Q: What does DFT-r2SCAN give for tungsten (W) (space group Im-3m) (tensile loading in the [210] direction, uniaxial stress state)?
A: The distance between the W-W neighbours that the load stretches most (at 12.5% tensile strain) is 3.489 Å and the distance between the W-W neighbours that the load stretches most (at 15% tensile strain) is 3.573 Å.